First-principles data

Experimentally, unstrained NiO (bunsenite, Fm-3m) has a density of 6.809 g/cm³ (X-ray density). We ran DFT (PBEsol) on rock-salt NiO (+2% biaxial strain in the (001) plane) (remark: not the ground state) and found that its density is 7.006 g/cm³, its mean distance to the nearest neighbour is 2.014 Å, its shortest distance from Ni to its first shell of neighbours is 2.014 Å, its longest distance from Ni to its first shell of neighbours is 2.096 Å and its strain normal to the (001) plane is -2.007 %.
When HfSnO4 in P2/c is calculated with DFT (PBEsol), the density is 8.307 g/cm³, the mean distance to the nearest neighbour is 2.039 Å, the lattice constant a is 4.822 Å, the lattice constant b is 5.732 Å, the lattice constant c is 5.225 Å and the β of the conventional cell is 91.01 °.
When ScInGa2O6 in R3 (R3 order with 46% unlike pairs) is calculated with DFT (PBEsol), the density is 5.983 g/cm³, the mean distance to the nearest neighbour is 1.996 Å, the lattice constant a is 5.215 Å and the lattice constant c is 27.94 Å.
We ran DFT (PBEsol) on Al3V3P8 in P-6 and found that its density is 2.934 g/cm³, its mean distance to the nearest neighbour is 2.308 Å, its lattice constant a is 9.368 Å, its lattice constant c is 3.586 Å and its mean distance from the P site to its 3 nearest neighbours is 2.336 Å.
When monoclinic V5O12 in C2, monoclinic is calculated with DFT (PBE), the density is 3.012 g/cm³, the mean distance to the nearest neighbour is 1.701 Å, the lattice constant a is 10.04 Å, the lattice constant b is 8.767 Å, the lattice constant c is 5.955 Å and the β of the conventional cell is 110.1 °.
We ran DFT (PBEsol) on tetragonal Co2CuAl in P4/mmm, tetragonal and found that its density is 7.822 g/cm³, its mean distance to the nearest neighbour is 2.428 Å, its lattice constant a is 2.830 Å, its lattice constant c is 5.525 Å and its mean distance from the Cu site to its 12 nearest neighbours is 2.548 Å.
Measurements on YScO3 (perovskite, Pnma) find a density of 4.931 g/cm³ (from unit-cell volume). When rhombohedral YScO3 in R32, rhombohedral is calculated with DFT (PBE), the density is 4.544 g/cm³, the mean distance to the nearest neighbour is 2.162 Å, the lattice constant a is 5.598 Å, the lattice constant c is 14.69 Å and the mean distance from the Sc site to its 6 nearest neighbours is 2.164 Å.
We ran DFT (PBE) on tetragonal YSc2AlN4 in I-4m2, tetragonal and found that its density is 4.599 g/cm³, its mean distance to the nearest neighbour is 2.191 Å, its lattice constant a is 4.590 Å, its lattice constant c is 8.973 Å and its mean distance from the Al site to its 6 nearest neighbours is 2.244 Å.
We ran DFT (r2SCAN) on orthorhombic Ge2ZrNbO6 in Amm2, orthorhombic and found that its density is 5.128 g/cm³, its mean distance to the nearest neighbour is 1.925 Å, its lattice constant a is 8.197 Å, its lattice constant b is 5.779 Å, its lattice constant c is 5.816 Å and its mean distance from the Nb site to its 4 nearest neighbours is 2.011 Å.
When cubic MgCdGa4O8 in F-43m, cubic (+1% biaxial strain in the (001) plane) is calculated with DFT (PBE), the density is 5.609 g/cm³, the mean distance to the nearest neighbour is 2.029 Å, the shortest distance from Mg to its first shell of neighbours is 2.044 Å, the longest distance from Mg to its first shell of neighbours is 2.044 Å and the strain normal to the (001) plane is -1.314 %.
We ran DFT (PBEsol) on trigonal Ta3Zr2CrN6 in P3m1, trigonal and found that its density is 11.03 g/cm³, its mean distance to the nearest neighbour is 2.187 Å, its lattice constant a is 2.963 Å, its lattice constant c is 17.05 Å and its mean distance from the Zr site to its 6 nearest neighbours is 2.319 Å.
When trigonal Al2GaP2As in P3m1, trigonal is calculated with DFT (PBE), the density is 3.316 g/cm³, the mean distance to the nearest neighbour is 2.401 Å, the lattice constant a is 3.947 Å, the lattice constant c is 9.671 Å and the mean distance from the Al site to its 4 nearest neighbours is 2.411 Å.
When hexagonal CoNi3 in P63/mmc, hexagonal is calculated with DFT (PBEsol), the density is 9.377 g/cm³, the mean distance to the nearest neighbour is 2.443 Å, the lattice constant a is 4.902 Å, the lattice constant c is 4.000 Å and the shortest distance from Ni to another atom is 2.442 Å.
When rhombohedral Cd5Mg2S7 in R3m, rhombohedral is calculated with DFT (PBEsol), the density is 4.103 g/cm³, the mean distance to the nearest neighbour is 2.489 Å, the lattice constant a is 4.091 Å, the lattice constant c is 69.96 Å and the mean distance from the Mg site to its 4 nearest neighbours is 2.463 Å.
When monoclinic SnZn3Se2Te2 in Pm, monoclinic is calculated with rev-vdW-DF2, the density is 6.277 g/cm³, the mean distance to the nearest neighbour is 2.694 Å, the lattice constant a is 4.144 Å, the lattice constant b is 4.101 Å, the lattice constant c is 11.34 Å and the β of the conventional cell is 90.67 °.
We ran r²SCAN+rVV10 on tetragonal CdPbSe2 in P4mm, tetragonal and found that its density is 7.169 g/cm³, its mean distance to the nearest neighbour is 2.768 Å, its lattice constant a is 5.268 Å, its lattice constant c is 3.986 Å and its mean distance from the Pb site to its 4 nearest neighbours is 3.035 Å.